Simulation summary

| Compound | System | Theory | Remark | Result |
|---|---|---|---|---|
| amorphous SiO₂ surface with an OH density of 4.1 nm⁻² | reaction [C2H3O2]* + Mo(CO)6 → [C2H3O2]Mo(CO)5* + CO at a full inhibitor layer of acetic acid (bound by AcOH + OH* → C2H3O2* + H2O; 3.4 per nm²), less one molecule per cell,, supercell area of 1.45 nm² | HSE06-D3(BJ)//r²SCAN+rVV10 | not checked against measurements; one patch of a glass that a learned potential made; the slab has a lower form | ETS relative to the separated reactants 0.83 eV; Ea from the adsorbed state 1.49 eV; energy of the adsorbed products relative to the separated reactants 0.21 eV; net reaction energy with reactants and products at infinite separation 0.43 eV |
| amorphous Ta₂O₅ surface with an OH density of 4.7 nm⁻² | reaction [C2H3O2]* + HfCl4 → Cl* + [C2H3O2]HfCl3* at a full inhibitor layer of acetic acid (bound by AcOH + OH* → C2H3O2* + H2O; 3.9 per nm²), less one molecule per cell,, supercell area of 1.27 nm² | HSE06-D3(BJ)//r²SCAN+rVV10 | not checked against measurements; from a constrained structure, not a true saddle; one patch of a glass that a learned potential made; the slab has a lower form | ETS relative to the separated reactants -1.91 eV; Ea from the adsorbed state 0.24 eV |
| clean W(110) surface | reaction MoCp2H2 → MoH(C5H5)2* + H* (MoCp2H2 = bis(cyclopentadienyl)dihydridomolybdenum), supercell area of 1.13 nm² | RPBE//r²SCAN+rVV10 | r2SCAN+rVV10 missed its lab check on barriers | ETS relative to the separated reactants -2.32 eV |
| amorphous Al2O3 with 7.2 OH per nm² | reaction O-H* + Mo(PhEt)2 → O-Mo(PhEt)(PhEt·H)* (Mo(PhEt)2 = bis(ethylbenzene)molybdenum) at a full inhibitor layer of acetic acid (bound by AcOH + OH* → C2H3O2* + H2O; 5.4 per nm²), less one molecule per cell,, 1.11 nm² cell | HSE06-D3(BJ)//r²SCAN+rVV10 | not checked against measurements; a surface atom is drawn up, over an unknown barrier; an unconfirmed saddle; one patch of a glass that a learned potential made; the reference layer relaxed to a lower form; the slab has a lower form | ETS relative to the separated reactants 2.34 eV; Ea from the adsorbed state 3.06 eV; transition-state destabilization by the inhibitor (positive if raised), inhibited minus uninhibited surface at their respective best sites 1.98 eV |
| clean Mo(110) surface | reaction Mo(CO)6 → Mo(CO)5* + CO* at a full inhibitor layer of butanal (bound by butanal → C4H7O* + ½ H2; 5.9 per nm²), less one molecule per cell,, supercell area of 1.54 nm² | rev-vdW-DF2//r²SCAN+rVV10 | not checked against measurements | ETS relative to the separated reactants 1.66 eV; Ea from the adsorbed state 1.98 eV; transition-state destabilization by the inhibitor (positive if raised), inhibited minus uninhibited surface at their respective best sites 6.29 eV; energy of the adsorbed products relative to the separated reactants -0.29 eV |
| bare TiN(100) | reaction [C4H4N]* + Ru(tmm)(CO)3 → [C4H4N]Ru(tmm)(CO)2* + CO (Ru(tmm)(CO)3 = tricarbonyl(trimethylenemethane)ruthenium) at a full inhibitor layer of pyrrole (bound by pyrrole → C4H4N* + ½ H2; 3.9 per nm²), less one molecule per cell,, 1.78 nm² cell | rev-vdW-DF2//r²SCAN+rVV10 | not checked against measurements; an unconfirmed saddle | ETS relative to the separated reactants 0.83 eV; Ea from the adsorbed state 1.69 eV |
| a-Y₂Si₂O₇ | reaction Y-O + H2O → Y-OH + H-O of one molecule with one Y-O bond, single representative site, r(Y–O) = 2.19 Å, 7 O on the attacked Y, 1 Si + 2 Y on the leaving O, angles to the bond 108°/141° | rev-vdW-DF2 on r²SCAN+rVV10 geometries | barely checked against measurements; a learned potential made the glass; other bonds change too; probably about 0.2 eV too low, to judge by coupled cluster on molecules; the search is unsure in glasses with a metal; the attacked bond doesn't fully break | energy of the activated complex relative to the free gas and the bare glass 0.81 eV; reaction barrier measured from the molecule's most stable state beside the bond 0.28 eV |
| clean Ru(0001) surface | reaction Ru(tmm)(CO)3 → Ru(tmm)(CO)2* + CO* (Ru(tmm)(CO)3 = tricarbonyl(trimethylenemethane)ruthenium) at a full inhibitor layer of methanethiol (bound by MeSH → CH3S* + ½ H2; 6.3 per nm²), less one molecule per cell,, supercell area of 1.57 nm² | optB88-vdW//r²SCAN+rVV10 | not checked against measurements; the inhibitors move aside, over an unknown barrier; the top may be a constrained point on the way into the layer | ETS relative to the separated reactants 0.77 eV; transition-state destabilization by the inhibitor (positive if raised), inhibited minus uninhibited surface at their respective best sites 3.92 eV |
| non-crystalline Si₃N₄ with 4.3 surface NH₂ and 4.3 surface NH per square nanometer | reaction [C5H7O2]* + Mo(PhEt)2 → [C5H7O2]Mo(PhEt)* + PhEt (Mo(PhEt)2 = bis(ethylbenzene)molybdenum) at a full inhibitor layer of acetylacetone (enol) (bound by Hacac + NH2* → C5H7O2* + NH3; 3.4 per nm²), supercell area of 1.16 nm² | optB88-vdW//r²SCAN+rVV10 | not checked against measurements; from a constrained structure, not a true saddle; its edge-sharing tetrahedra may be unusually reactive; one patch of a glass that a learned potential made; the products lie above the transition state; the slab has a lower form | ETS relative to the separated reactants 0.65 eV |
| amorphous SiOC (9 at.% C, no H, modeled as Si₄₂C₁₀O₆₄) | reaction Si-O + H2 → Si-H + H-O of one molecule with one Si-O bond, scission of a representative 1.61 Å bond, with 4 O around the attacked silicon and 2 Si subtending 121° at the leaving oxygen | r²SCAN on r²SCAN+rVV10 geometries | barely checked against measurements; the glass is a bond-switching model; probably about 0.2 eV too low, to judge by coupled cluster on molecules; the attacked bond doesn't fully break | energy of the activated complex relative to the free gas and the bare glass 2.31 eV; reaction barrier measured from the molecule's most stable state beside the bond 2.35 eV |
| amorphous HfO₂ surface with an OH density of 6.7 nm⁻² | reaction [C4H7O2]* + HfCp(NMe2)3 → NMe2* + [C4H7O2]Hf(C5H5)(NMe2)2* (HfCp(NMe2)3 = (cyclopentadienyl)tris(dimethylamido)hafnium) at a full inhibitor layer of butanoic acid (bound by nPrCOOH + OH* → C4H7O2* + H2O; 5.0 per nm²), supercell area of 1.19 nm² | HSE06-D3(BJ)//r²SCAN+rVV10 | not checked against measurements; from a constrained structure, not a true saddle; one patch of a glass that a learned potential made | ETS relative to the separated reactants 3.54 eV; Ea from the adsorbed state 4.32 eV |
| clean Cu(111) surface | reaction AlMe3 → C3H8Al* + H* (by C-H scission; AlMe3 = trimethylaluminium) at a full inhibitor layer of acetic acid (bound by AcOH → C2H3O2* + ½ H2; 6.7 per nm²), less one molecule per cell,, supercell area of 1.48 nm² | optB88-vdW//r²SCAN+rVV10 | not checked against measurements; the inhibitors move aside, over an unknown barrier | ETS relative to the separated reactants 0.63 eV; Ea from the adsorbed state 1.65 eV; transition-state destabilization by the inhibitor (positive if raised), inhibited minus uninhibited surface at their respective best sites 0.21 eV; energy of the adsorbed products relative to the separated reactants -0.27 eV |